Calculated properties

| Crystal | Functional | Newly formed Ta–N bond distance in product 1 [Å] | MBO(Ta–N) for the new bond in the first product | Hirshfeld stockholder charge on the first product's tantalum atom [e] | d(Si–Cl) of the new bond in the second product [Å] | Si–Cl Mayer bond order in the second product (new bond) | Si Hirshfeld charge (product 2) [e] |
|---|---|---|---|---|---|---|---|
| gas-phase ligand-exchange reaction Ta(CH3)3Cl2 + SiH3N(CH3)2 → Ta(N(CH3)2)(CH3)3Cl + SiH3Cl | ωB97X-D3(BJ) | 1.93 | 1.25 | 0.68 | 2.05 | 1.13 | 0.34 |